diamond cubic Si, substitutional Al adjacent to substitutional In (Al_Si–In_Si), lowest formation energy configuration for each q by DD-r²SCAN → relaxation volume (charge 0) 17.1 Å³, slope of the formation energy with tensile biaxial strain in the (001) plane (charge 0) -134 meV/%, slope of the formation energy with tensile strain under uniaxial stress along [110] (charge 0, minimum over orientations) -115 meV/%, slope of the formation energy with tensile strain under uniaxial stress along [110] (charge 0, maximum over orientations) -11 meV/%
anatase TiO2, Y-for-Ti substitution (Y_Ti), lowest formation energy configuration for each q by DFT-HSE06 (remark: not checked against measurements) → relaxation volume (charge -1, Fermi level at the valence band top) 15.5 Å³, relaxation volume (charge -1, Fermi level at the conduction band bottom) 15.7 Å³, slope of the formation energy with tensile biaxial strain in the (001) plane (charge -1, Fermi level at the valence band top) -178 meV/%, slope of the formation energy with tensile strain under uniaxial stress along [100] (charge -1, Fermi level at the valence band top) -71 meV/%
bixbyite In2O3, interstitial He atom (He_i), ground-state configuration along the migration path by DFT-HSE06 (remark: not checked against measurements) → relaxation volume (charge 0) 2.4 Å³
cubic Al3Sc [#221], Si-for-Al substitution (Si_Al) by DFT-r2SCAN → relaxation volume (216-site supercell) -3.7 Å³, distance from the defect atom to the nearest Sc atom 2.83 Å, Bader charge of the Si defect atom -1.60 e
zircon-type HfSiO4, La-for-Hf substitution (La_Hf), lowest formation energy configuration for each q by HSEsol (remark: not checked against measurements) → relaxation volume (charge +1, Fermi level at the valence band top) 18.5 Å³, relaxation volume (charge +1, Fermi level at the conduction band bottom) 22.1 Å³
wurtzite AlN [P63mc], vacancy of N next to interstitial H, in its lowest form at each charge by DD-r²SCAN (remark: not checked against measurements) → relaxation volume (charge -2, Fermi level at the valence band top) 4.7 Å³, relaxation volume (charge -2, Fermi level at the conduction band bottom) -9.4 Å³, slope of the formation energy with tensile biaxial strain in the (001) plane (charge -2, Fermi level at the valence band top) -214 meV/%, slope of the formation energy with tensile strain under uniaxial stress along [100] (charge -2, Fermi level at the valence band top, minimum over orientations) -104 meV/%, slope of the formation energy with tensile strain under uniaxial stress along [100] (charge -2, Fermi level at the valence band top, maximum over orientations) -62 meV/%
rock-salt TiN, In-for-Ti substitution adjacent to a Ti vacancy (In_Ti–V_Ti), ground-state configuration along the migration path by DFT-PBEsol (remark: a rival form or path lies close; not checked against measurements) → relaxation volume 3.8 Å³
B2 NiAl [Pm-3m], vacancy of Ni by RPBE (remark: not checked against measurements) → relaxation volume -3.5 Å³, slope of the formation energy with tensile biaxial strain in the (001) plane 22 meV/%, slope of the formation energy with tensile strain under uniaxial stress along [100] 7 meV/%
alpha-Al2O3, interstitial Mg atom (Mg_i), ground-state configuration along the migration path by DFT-HSE06 (remark: not checked against measurements) → relaxation volume (charge +2, Fermi level at the valence band top) 11.2 Å³, relaxation volume (charge +2, Fermi level at the conduction band bottom) 27.6 Å³
fluorite-type CoSi2, interstitial O atom (O_i), ground-state configuration along the migration path by RPBE (remark: not checked against measurements) → relaxation volume 11.2 Å³
monoclinic HfO2 [P21/c], Ta on Hf's site, in its lowest form at each charge by DFT-r2SCAN (remark: not checked against measurements) → relaxation volume (charge +1, Fermi level at the valence band top) -4.1 Å³, relaxation volume (charge +1, Fermi level at the conduction band bottom) -3.2 Å³, slope of the formation energy with tensile biaxial strain in the (001) plane (charge +1, Fermi level at the valence band top) 90 meV/%, slope of the formation energy with tensile strain under uniaxial stress along [100] (charge +1, Fermi level at the valence band top) 59 meV/%
monoclinic CuAl [#12], Ti-for-Al substitution (Ti_Al), 4i Wyckoff site of Al, closest atom Cu at a distance of 2.50 Å, unit cell with β = 125° by DFT-r2SCAN → relaxation volume (240-site supercell) 3.1 Å³, distance from the defect atom to the nearest Cu atom 2.53 Å, displacement of the Ti defect atom from the center of its site 0.10 Å, Bader charge of the Ti defect atom 1.34 e